When a carbon-on-nitrogen substitution (site 4 of 4) in trigonal Al3N2P [P3m1] (25% C-doped) is calculated with BLYP, the density of states within about 0.4 eV of the Fermi level is 0.133 states/eV per atom. When a (11-20)-oriented film of NbN (thickness ≈ 8 Å, Zr substituted for the outermost Nb) is calculated with DFT-PBE, the density of states within about 0.2 eV of the Fermi level is 0.665 states/eV per atom. We ran PW91 on Sb substituting for Ni in NiO [R-3m] (1 in 14) (remark: doubtful: it includes the strain energy of another functional's geometry) and found that its substitution energy is 2.04 eV. When orthorhombic Ba2SrHf3O9 [Cmmm] is calculated with DFT-PBE, the computed widest gap near the Fermi level is 3.660 eV and the computed gap between filled and empty levels is 3.660 eV. We ran HSE06@PBE on Y3In2Al2GaN8 [Cm] and found that its computed widest gap near the Fermi level is 2.451 eV and its computed gap between filled and empty levels is 2.451 eV. We ran MACE-MPA-0 (machine-learned potential) on the (1 1 0) surface plane of cubic Cs2TlFeF6 [Fm-3m] (slab thickness = 13.3 Å) and found that its surface energy is 0.24 J/m2. When Mn3AlC [Pm-3m] is calculated with optB88-vdW, the density of states within about 0.4 eV of the Fermi level is 0.990 states/eV per atom, the spin polarisation near the Fermi level is -36.00 % and the largest spin moment on one atom is 2.144 μB. In the lab, it shows an ordered moment of 1.25 μB (perovskite type, for Mn). When an isolated sheet of monoclinic BiSbTe3 [P21/m] (1 ML) is calculated with PBE+D3(BJ), the electron affinity is 4.24 eV. We ran DFT (LDA) on the (11-20) surface plane of rhombohedral CoAuSi4 [R-3m] (slab thickness = 7.8 Å) (remark: doubtful: it includes the strain energy of another functional's geometry) and found that its surface energy is 1.35 J/m2. When a neutral lithium-site vacancy (10-fold site) in tetragonal Li6O2ClBr [P4/mmm] (30-site supercell) is calculated with DFT-PBE, the mean outward shift of the defect site's first shell of neighbours is 0.119 Å and the largest shift of a host atom is 0.134 Å. We ran DFT (r2SCAN) on tetragonal InGa2Sb3 [I-4m2] and found that its formation energy is -0.21 eV/atom. We ran PET-MAD-S 1.6 (machine-learned potential) on Ga2AlPAs2 [Imm2] and found that its volume is 22.0 Å³/atom. When a phosphorus-on-selenium substitution in 2H-WSe2 [P63/mmc] (1 out of 16) is calculated with DFT-PBEsol, the computed widest gap near the Fermi level is 0.536 eV and the computed gap between filled and empty levels is 0.000 eV. Experiment gives undoped WSe2 (2H, P63/mmc) a band gap of 1.2 eV (bulk, indirect). We ran PBE+D4 on triclinic GaAl4 [P-1] and found that its density of states within about 0.4 eV of the Fermi level is 0.382 states/eV per atom. We ran HSE06@PBE on the (11-20) surface plane of trigonal MgHgZnS3 [P3m1] (slab thickness = 7.9 Å) and found that its ionization energy is 6.73 eV. When neutral interstitial oxygen in monoclinic HfZrTa2O8 [Pm] (24-site supercell) is calculated with DFT (r2SCAN), the density of states within about 0.4 eV of the Fermi level is 0.194 states/eV per atom.